DFT results

Formula, Symmetry, System, Method, Result, expt.
VNiF, R3m, -2.25% biaxial strain in the (0001) plane, PBEsol, volume 10.5 Å³ per atom, -
TlMnF4, P-43m, -, revPBE, largest spin moment on one atom 3.747 μB, "TlMnF4 (phase not stated): ordered moment = 3.13 μB (for Mn, 1.34 K, neutron powder diffraction)"
rhombohedral HfSnO4 (hafnium tin oxide), #166, -, HSE06@PBE, theoretical band gap 3.84 eV, -
orthorhombic Mg-Dy-Ni compound MgDy3Ni3, #62, -, PBE, lattice constant a 15.60 Å; lattice constant b 4.051 Å; lattice constant c 8.878 Å, -